First-principles data

With r2SCAN meta-GGA, we obtain for a Ga atom (bonded to 4 O; 2.40 Å from the defect) at interstitial H (charge -1; as H on metal; nearest metals Ga at 1.6 Å, Ga at 2.4 Å, Zn at 3.0 Å, Zn at 3.2 Å and Zn at 3.3 Å) in amorphous Ga-Zn-O with Ga:Zn = 1:2 (remark: such values missed their lab check; a learned potential made the glass; usually not the lowest form at this charge; includes a lasting rearrangement of the glass) a nuclear quadrupole coupling constant C_Q of ⁷¹Ga of 19.7 MHz and an EFG tensor asymmetry of 0.73. With HSE06 on r2SCAN geometries, we obtain for a Ga atom (bonded to 5 O; to 4 O without the defect; 3.36 Å from the defect) at an O vacancy holding one H (charge +1; as H on metal; the missing O was bonded to 3 Ga; nearest metals Ga at 1.8 Å, Ga at 2.0 Å, Ga at 2.1 Å, Ga at 3.1 Å and Ga at 3.6 Å) in amorphous In-Ga-O with In:Ga = 1:5 (remark: such values missed their lab check; a learned potential made the glass) a nuclear quadrupole coupling constant C_Q of ⁷¹Ga of -22.5 MHz.